When a surface Al atom (bonded to 2 F and O, and to C of the adsorbate; level with the adsorbate-free surface's top heavy atom) beside reacted InMe3 (split into C2H6In (on F) and CH3 (on Al)) on amorphous Al2O3 with 7.2 F per nm² (coverage 0.90 per nm²) is calculated with PBEsol ΔSCF on r2SCAN+rVV10 geometries (remark: its lab check passed, but had no case like this; one small patch, and a learned potential made the glass; the surface is metastable, as it has a lower form; other products may be lower), the binding energy offset of the aluminum 2p3/2 photoemission peak from the substrate's own peak is 0.05 eV.